Simulation summary

1. α-quartz silica in P3221, #154, S_O center: DFT-r2SCAN (remark: S_O(+2) may not be converged; the host may rearrange around S_O(+2)) (2+/+) defect level above the top of the valence band -0.95 eV